formula & symmetry & case & theory & BE relative to E$_F$ [eV] & XPS chemical shift [eV] & core-level shift in the initial-state approximation [eV] & core-hole screening contribution to the binding energy shift [eV] \\
\hline
orthorhombic Mn$_2$CoSn & Imm2 & Co 2p core-level photoemission, reference: CoTe2, in space group 164 & r2SCAN meta-GGA & 778.18 & 0.12 & 0.77 & -0.65 \\